wurtzite AlN co-doped with Zn (8.33% of cation sites) and Si (8.33% of cation sites), (0001) epitaxial film, -1% biaxial strain, alloy modeled by one Al40Zn4Si4N48 SQS
functional: DFT (LDA)
remark: not checked against measurements
ε⊥^S (static, E ⊥ c): 8.29
clamped static relative permittivity along the c axis: 9.74

amorphous In-Ga-Zn oxide (In:Ga:Zn = 1:1:4), O atom (bonded to 1 In and 3 Zn; 3.80 Å from the defect) at an O vacancy holding two H (charge 0; as two H on metals; the missing O was bonded to 4 Zn; nearest metals Zn at 1.9 Å, Zn at 2.0 Å, Zn at 2.1 Å, Zn at 2.1 Å and Zn at 3.7 Å)
functional: DFT (r2SCAN)
remark: such values missed their lab check; a learned potential made the glass; includes a lasting rearrangement of the glass
¹⁷O quadrupolar coupling constant C_Q: -2.85 MHz
electric-field-gradient (EFG) asymmetry η: 0.72

gas-phase dissociative electron attachment e⁻ + BMe3(NMe3) → BMe2(NMe3) + CH3⁻
functional: B2GP-PLYP-D3(BJ)//ωB97X-D3(BJ)
remark: not checked against measurements
minimum energy thermochemically required for the reaction at 0 K: 4.00 eV

amorphous Si3N4 with 4.3 NH2 and 4.3 NH per nm², reaction [C6H5S]* + Ru(tmm)(CO)3 → [C6H5S]Ru(tmm)(CO)2* + CO (Ru(tmm)(CO)3 = tricarbonyl(trimethylenemethane)ruthenium) at a full inhibitor layer of benzenethiol (bound by PhSH + NH2* → C6H5S* + NH3; 3.4 per nm²), 1.16 nm² cell, gas at 10 Pa
functional: transition-state theory on ωB97M-V//r2SCAN+rVV10
remark: not checked against measurements; a higher saddle may lie on the way; an unconfirmed saddle; its edge-sharing tetrahedra may be unusually reactive; one patch of a glass that a learned potential made; the slab has a lower form; with estimated vibrations
log k (base 10, k in s⁻¹) for the surface reaction from the adsorbed state at 250 °C: -15.5

the reaction CH2* → CH* + H* on Si-terminated Mo3Si(110)
functional: harmonic transition-state theory on rev-vdW-DF2
remark: this method missed its lab check on barriers
log₁₀ of the forward rate constant kf (s⁻¹) at 200 °C: 9.0
log₁₀ of the forward rate constant kf (s⁻¹) at 300 °C: 9.7
log₁₀ of the forward rate constant kf (s⁻¹) at 400 °C: 10.3
log10(k_rev/s⁻¹) at 300 °C, per site at unit coverages: 11.6

diamond (100) surface, initially bare with (2×1) symmetric dimers, with 15.8 × 10¹⁴ F atoms/cm² adsorbed, lateral cell area of 1.01 nm²
functional: r2SCAN+rVV10
remark: r2SCAN+rVV10's magnetism here may be an artefact
mean Bader charge per added fluorine atom bonded to 1 C: -0.65 e
mean F-C bond distance for added F coordinated to 1 C: 1.347 angstrom

m-ZrO2(-111) hydroxylated with 4.5 bridging OH nm⁻², full inhibitor layer of acetic acid (bound by AcOH + OH* → C2H3O2* + H2O), A = 1.33 nm², θ = 4.5 molecules nm⁻²
functional: rev-vdW-DF2//r2SCAN+rVV10
remark: r2SCAN+rVV10 missed its lab check on layers' densities and losses
mean ΔEr per molecule: -0.72 eV
ΔE_rxn for re-adsorbing the most weakly bound molecule: -0.17 eV

amorphous InGaZnO4, Ga atom (bonded to 4 O; 3.20 Å from the defect) at an O vacancy holding one H (charge -1; as H on metal; the missing O was bonded to 2 In and 1 Ga; nearest metals In at 1.9 Å, In at 2.5 Å, Ga at 3.1 Å, Ga at 3.7 Å and Ga at 3.8 Å)
functional: HSE06 on r2SCAN geometries
remark: such values missed their lab check; a learned potential made the glass; it may ionize in a larger cell; metals trap two of the electrons, and in HSE06 such forms are almost never as stable as charge +1
⁷¹Ga C_Q: -13.1 MHz

2H-WSe2 (P63/mmc) substitutionally doped with nitrogen to 6.7×10²⁰ cm⁻³ (2.08% of the selenium sites), bulk layered material, ordered neutral dopants, lattice constants fixed at pristine r2SCAN+rVV10 values, SOC neglected
functional: TASK on r2SCAN+rVV10 geometries
remark: not checked against measurements; its carriers are neither clearly free nor bound; the valence band edge is ill-defined
calculated mean in-gap impurity-band position ⟨EIB⟩ − E_VBM (minority spin): 0.09 eV
calculated lower edge of the spin-down (minority) in-gap impurity band relative to EV: -0.03 eV
calculated energy above Ev of the top of the minority-spin impurity band in the band gap: 0.27 eV
occupancy of the minority-spin in-gap impurity band: 26 %
proportion of the impurity-induced minority-spin gap states residing on nitrogen: 12 %
combined contribution of the sites adjacent to the N dopant to the spin-minority defect band in the gap: 16 %

amorphous SiO2 with 4.1×10¹⁴ OH/cm², reaction Mo(CO)6 → Mo(CO)5* + CO at a full inhibitor layer of butylphosphonic acid (bound by BuPO3H2 + OH* → PC4H10O3* + H2O; 3.4 per nm²), less one molecule per cell,, lateral cell area: 1.45 nm²
functional: rev-vdW-DF2//r2SCAN+rVV10
remark: not checked against measurements; from a constrained structure, not a true saddle; one patch of a glass that a learned potential made; the slab has a lower form
ETS relative to the separated reactants: 1.75 eV
activation energy from the adsorbed state: 2.52 eV
inhibitor-induced shift in transition-state energy (inhibited minus uninhibited surface, each at its best site): 1.23 eV

one Mn atom on free-standing monolayer 1T-SnS2 with one S vacancy in the upper face
functional: rev-vdW-DF2 on r2SCAN+rVV10 geometries
remark: the same calculation in r2SCAN+rVV10 missed its lab check
transition-state energy for penetration relative to the free atom: -3.23 eV
energy of the penetration transition state referenced to the adatom on the pristine sheet: 0.19 eV

interstitial H near the interface of amorphous Al2O3 on β-Ga2O3(-201), 5.3 Å into the amorphous Al2O3 from interface 1, bonded to 1 O at charge +1, bonded to 2 Al at charge -1
functional: hybrid DFT (HSE06)
remark: one site in one model
total spin magnetisation in charge state -1: 0.00 μB
H–Al bond length, the shortest bond of the H atom, in charge state -1: 1.734 angstrom
IAO charge of the H atom, charge state -1: -0.28 e

Ba-substituted perovskite SrTiO3 (4 Ba on Sr sites per 8 formula units), one quasi-random cell, (001) film at -3% biaxial strain, space group P42mc, pseudocubic axes a ≤ b, single domain at 0 K and fixed strain
functional: r2SCAN+rVV10 with PBEsol's Born charges and ε∞
remark: this method missed its lab check; for one orientation of the dopants; the cell is polar, so this may be a frozen ferroelectric's response; r2SCAN+rVV10 missed a lab check of how strain shifts anatase's soft mode; omits the quantum motion that keeps real SrTiO3 non-polar
through-thickness polarization induced by a 1 MV/cm field (polarity with the stronger response): 1.95 μC cm⁻²
energy stored per unit volume at a through-thickness field of 1 MV/cm of the softer polarity: 0.98 J/cm³

clean Al(100) surface after uptake of 6.3 F atoms/nm², removal of one surface atom as AlF3(g), lateral cell area of 1.27 nm²
functional: rev-vdW-DF2//r2SCAN+rVV10
remark: not checked against measurements; a rebuilt layer, which a real surface needn't reach; an upper bound
minimum removal energy over the sites sampled, any ligands coming from the surface: 1.94 eV

reaction Zn(C2H5)(hfac)* → Zn(hfac)* + C2H5* on Ru(0001), hfac: hexafluoroacetylacetonate
functional: harmonic transition-state theory on RPBE//rev-vdW-DF2
remark: no saddle, as the path falls straight to the products
log₁₀ of the forward rate constant kf (s⁻¹) at 200 °C: 6.3
log₁₀ of the forward rate constant kf (s⁻¹) at 300 °C: 7.2
log₁₀ of the forward rate constant kf (s⁻¹) at 400 °C: 7.8
log10(k_rev/s⁻¹) at 300 °C, per site at unit coverages: 6.9
log10 of the reactive sticking probability at 300 °C: -11.5

bare Rh(111), Hf atom (in C6H18HfN3; bonded to 3 N, and to 3 Rh of the surface) of the adsorbed product of the step Hf(NMe2)4 → Hf(NMe2)3* + NMe2*, coverage 1.01 per nm²
functional: RPBE ΔSCF on r2SCAN+rVV10 geometries
remark: its lab check passed, but had no case like this; its calibration, in a metal, may not carry over; the product may have lower forms; less sure for a transition metal in a compound
BE(Hf 4f7/2) relative to the Fermi edge with single-line experimental calibration: 14.88 eV

surface reaction CH3CCHC_ads → CH2CCHC_ads + H_ads on NiSi(010) terminated by both Ni and Si atoms (axis convention b < a < c)
functional: rev-vdW-DF2
remark: this method missed its lab check
ETS − EIS, with the adsorbed reactant as initial state: 0.98 eV

Cu4Zr3Si6 (space group I4/mmm, no. 139), geometry optimized at the r²SCAN level
functional: LAK
average Fermi velocity: 6.28 ×10⁵ m/s

the gas-phase dissociative electron attachment e⁻ + ZnMe(NCO) → ZnMe + NCO⁻
functional: B2GP-PLYP-D3(BJ)//ωB97X-D3(BJ)
remark: not checked against measurements
minimum energy thermochemically required for the reaction at 0 K: 1.12 eV

bare W(110), reaction Mo(cht)(CO)3 → C10H7MoO3* + H* (by C-H scission; Mo(cht)(CO)3 = tricarbonyl(cycloheptatriene)molybdenum) at a full inhibitor layer of (dimethylamino)trimethylsilane (bound by SiMe3(NMe2) → SiC5H14N* + ½ H2; 2.0 per nm²), less one molecule per cell,, 1.48 nm² cell, gas at 10 Pa
functional: transition-state theory on rev-vdW-DF2//r2SCAN+rVV10
remark: not checked against measurements; an unconfirmed saddle; other bonds change too; with estimated vibrations
Arrhenius parameter Ea for the rate constant from the adsorbed state at 250 °C: 0.70 eV
log k (base 10, k in s⁻¹) for the surface reaction from the adsorbed state at 250 °C: 6.3
base-10 logarithm of the reverse rate coefficient in s⁻¹ at 250 °C: 4.7
log10 of the fraction of impinging molecules that react at 250 °C: 0.0

pristine (-111) facet of monoclinic-phase HfO2, ordered monolayer of the thiol C8H18S (R-SH → RS* + H*, R = octyl, H* on a surface anion), 4.58 molecules/nm², 2 per cell
functional: rev-vdW-DF2
remark: not checked against measurements; protons moved, so the layer isn't quite the equation's product
average reaction energy per adsorbate (uncoated surface and gas as reference, negative = favourable): -1.73 eV
monolayer formation energy per unit area from the uncoated surface and the gas (negative if favourable): -7.9 eV/nm²

transition state in the aqueous cleavage of the Si-C bond of Si(CH2SiH3)2(OH)-CH2SiH3 (a cluster model of SiC or SiCO) by water, 3 further explicit waters, in pure water, direct path with no adduct; at this point: Si-O forms, Si-C breaks and H transfer
functional: B3LYP-D4/C-PCM
Si-C bond distance (bond to the leaving group): 2.735 angstrom
magnitude of the imaginary frequency ν‡: 380 cm⁻¹
length of the forming Si–O bond: 1.790 angstrom
angle of the bond being formed to the leaving-group bond: 166 °

Mo (110), bare, reaction Mo(NtBu)2(NMe2)2 → Mo(NtBu)(NMe2)2* + NtBu* (Mo(NtBu)2(NMe2)2 = bis(tert-butylimido)bis(dimethylamido)molybdenum) at a full inhibitor layer of pyridine (bound by pyridine → C5H4N* + ½ H2; 4.6 per nm²), less one molecule per cell,, lateral cell area: 1.54 nm²
functional: r2SCAN+rVV10
remark: not checked against measurements; from a constrained structure, not a true saddle; its electronic state is in doubt; the inhibitors move aside, over an unknown barrier
ETS relative to the separated reactants: 3.94 eV
activation energy from the adsorbed state: 4.80 eV
inhibitor-induced shift in transition-state energy (inhibited minus uninhibited surface, each at its best site): 8.77 eV

amidinate species AlH2(Me-amd) adsorbed on a (111)-oriented iridium surface, Me-amd: N,N'-dimethylacetamidinate
functional: rev-vdW-DF2
remark: a bond is so stretched that an adsorbate may be little more than its pieces
minimum adsorbate–surface Al–Ir distance: 2.50 angstrom
minimum adsorbate–surface H–Ir distance: 1.62 angstrom
largest Al-N bond length inside the adsorbate: 1.94 angstrom
largest C-N bond length inside the adsorbate: 1.44 angstrom
internal Al-C bond length of the adsorbate: 2.36 angstrom
adsorbate C–C bond length: 1.49 angstrom

RhLa2Si3 (space group P6/mmm, no. 191), geometry optimized at the r²SCAN level
functional: LAK + Boltzmann transport with a constant relaxation time
remark: the same calculation in r2SCAN missed its lab check on Hall coefficients for a constant mean free path
ordinary Hall coefficient for B ∥ a and ωcτ ≪ 1 at 295 K (RH < 0 for electrons): -1.85 ×10⁻¹⁰ m³/C
ordinary weak-field Hall coefficient at 295 K with the field along the c axis (negative for electron-like carriers): 32.2 ×10⁻¹⁰ m³/C
295 K ordinary Hall coeff. (low field, avg. over directions, − for electrons, + for holes): 9.50 ×10⁻¹⁰ m³/C

gas-phase reaction Mg(iPrCp)2 → Mg(iPrCp) + iPrCp
functional: ωB97M(2)//PBE0-D3(BJ)
remark: not checked against measurements
BDE at 298 K: 330.8 kJ/mol

gas-phase protolysis Ru(EtCp)(dmpd) + HCOOH → Ru(EtCp)(HCOO) + Hdmpd, Hdmpd: 2,4-dimethyl-1,3-pentadiene, dmpd: 2,4-dimethylpentadienyl
functional: ωB97M-V//ωB97X-D3(BJ)
remark: this method missed its lab check on transition metals' reaction enthalpies
ΔH_rxn at 298 K: 108.7 kJ/mol
molar Gibbs energy change on reaction at 100 °C and a pressure of 1 bar: 84.9 kJ/mol
molar Gibbs energy change on reaction at 200 °C and a pressure of 1 bar: 79.2 kJ/mol
molar Gibbs energy change on reaction at 300 °C and a pressure of 1 bar: 73.6 kJ/mol
molar Gibbs energy change on reaction at 400 °C and a pressure of 1 bar: 68.0 kJ/mol

amorphous In-Ga-Zn-O (In:Ga:Zn = 1:1:2), H atom (of a hydroxyl; nearest O at 0.998 and 1.76 Å; its O has Ga at 1.94 Å (which has 4 O), Zn at 2.05 Å (4 O), Zn at 2.21 Å (5 O)) at interstitial H (charge +1; as a hydroxyl; nearest metals Ga at 2.4 Å, Zn at 2.5 Å, Zn at 2.6 Å, Zn at 2.8 Å and Ga at 2.9 Å)
functional: DFT (r2SCAN)
remark: such values missed their lab check, which had only other elements; a learned potential made the glass
²H NMR quadrupolar coupling parameter C_Q: 0.199 MHz
electric-field-gradient (EFG) asymmetry η: 0.03

the gas-phase reaction AlHI2 → AlHI + I
functional: a collision-limit estimate on CCSD(T)//PBE0-D3(BJ)
remark: not checked against measurements
upper-bound log10 k(p→∞) at 200 °C, with k in s⁻¹: -20.7
upper-bound log10 k(p→∞) at 300 °C, with k in s⁻¹: -14.2
upper-bound log10 k(p→∞) at 400 °C, with k in s⁻¹: -9.6

NH2/OH/NH-terminated amorphous Si2N2O (1.7, 3.4 and 3.4 groups/nm², respectively), reaction O-H* + SnCl4 → O-SnCl3* + HCl, lateral cell area: 1.18 nm²
functional: optB88-vdW//r2SCAN+rVV10
remark: r2SCAN+rVV10 missed its lab check on barriers; its edge-sharing tetrahedra may be unusually reactive; one patch of a glass that a learned potential made; the slab has a lower form
activation energy from the adsorbed state: 0.86 eV
ETS relative to the separated reactants: -0.43 eV

rock salt TiC (space group Fm-3m, no. 225)
functional: rev-vdW-DF2
minimum C-C distance: 3.054 angstrom
minimum C-Ti distance: 2.159 angstrom
minimum Ti-Ti distance: 3.054 angstrom

vacancy-compensated Mg-doped wurtzite AlN (Mg on 12.5% of cation sites, vacancies on 4.17% of N sites), zero external stress, random alloy modelled by one Al42Mg6N46 SQS
functional: DFT (LDA)
remark: the same calculation in HSE06 missed its lab check
calculated bandgap (counting any defect levels): 0.9 eV